DFT results

| Crystal | Symmetry | Case | Functional | Remark | Result |
|---|---|---|---|---|---|
| MgLaZn2In | I-4m2 | neutral La-on-In antisite, 25-atom cell, from the pure elements | HSE | doubtful: it includes the strain energy of another functional's geometry | formation energy E_f 2.03 eV |
| triclinic CsHS2O7 | P-1, no. 2 | - | SevenNet-0+D3(BJ) (machine-learned potential) | - | heat of formation -1.55 eV atom⁻¹ |
| monoclinic InGaAlP3 | Cc, no. 9 | (010) surface, 11.9 Å film | GGA-PBEsol | - | conduction band minimum below the vacuum level 4.14 eV |
| monoclinic iron difluoride (FeF2) | C2/m, no. 12 | (110) surface, 9.2 Å film | HSE | not the ground state | ionisation energy 5.12 eV |